| Formula | Space group | Theory | Strongest infrared line [cm-1] | Strongest infrared line's intensity [km/mol] | Total infrared intensity [km/mol] | Highest polar longitudinal frequency [cm-1] |
|---|---|---|---|---|---|---|
| CaMnB2O5 | P21/c | r2SCAN+U and HSE06 | 1159 | 1792 | 6921 | 1464 |
| Bi₁₀O₁₂(SeO₄)₃ | C2 | r2SCAN | 865 | 2633 | 31586 | 904 |
| SrMoSiO5 | C2/c | r2SCAN+U and PBEsol+U | 610 | 2745 | 9919 | 975 |
| bismuth disulfide | C2/m | r2SCAN+rVV10 and r2SCAN | 83 | 791 | 1619 | 300 |
| CsTbZnSe3 | Cmcm | r2SCAN+rVV10 and r2SCAN | 128 | 351 | 1000 | 245 |
| BaSr₅O₆ | C2/m | r2SCAN | 178 | 1898 | 7827 | 463 |
| Ba₆HfO₈ | Fm3̄m | r2SCAN | 254 | 4573 | 11315 | 460 |
| As₂Se₂S | C2/m | r2SCAN+rVV10 and r2SCAN | 98 | 952 | 3026 | 345 |
| Y₂MgZrO₆ | P2₁/c | r2SCAN | 288 | 1014 | 9346 | 695 |
| RbInS₂ | I4/mcm | r2SCAN+rVV10 and r2SCAN | 253 | 472 | 951 | 326 |
| orthorhombic caesium perrhenate | - | r2SCAN | 930 | 494 | 1643 | 1002 |
| chromium orthoniobate | C2/m | r2SCAN+U and HSE06 | 492 | 2426 | 7683 | 1001 |
| Rb₂NaAl₆F₂₁ | C2 | r2SCAN | 328 | 1002 | 9181 | 795 |
| AgAlSeS | I212121 | r2SCAN | 410 | 316 | 1287 | 468 |
| Mg₅CdS₆ | C2/m | r2SCAN | 222 | 1998 | 6687 | 391 |
| Co2GeF8 | P-1 | r2SCAN+U and HSE06 | 586 | 451 | 2780 | 690 |
| demartinite (potassium silicofluoride) | - | r2SCAN | 717 | 1116 | 2253 | 802 |
| chalcopyrite GaAlAs₂ | I4̄2d | r2SCAN | 355 | 523 | 1053 | 377 |
| ZrSe2 | P21/m | r2SCAN | 187 | 483 | 1173 | 261 |
| scandium(III) formate | R3̄c | r2SCAN+rVV10 and r2SCAN | 1554 | 4949 | 9536 | 3062 |
| LaY2TaO7 | Cmcm | r2SCAN | 339 | 2056 | 12507 | 708 |
| hexagonal FeInO₃ | P6₃/mmc | r2SCAN+U and HSE06 | 362 | 1527 | 4007 | 661 |
| uranyl dichloride | Pnma | r2SCAN | 786 | 645 | 2629 | 994 |
| BiCuO₂ | P2₁/m | r2SCAN+rVV10 and r2SCAN | 232 | 626 | 2527 | 689 |